Calculated properties

compound & space group & method & result \\
\hline
monoclinic MgHg5S6 & Cm & PBE & avg. NN distance at the Hg site (4 neighbors) 2.590 Å \\
rhombohedral FeCo3GeSi3 & R3 & PET-OMat-S (machine-learned potential) & E_f -0.47 eV atom⁻¹ \\